DFT results

## Ag$_{2}$KS$_{4}$Sb [I$\bar{4}$2m, no. 121]
DFT (r2SCAN) results
calculated least direct gap: 1.55 eV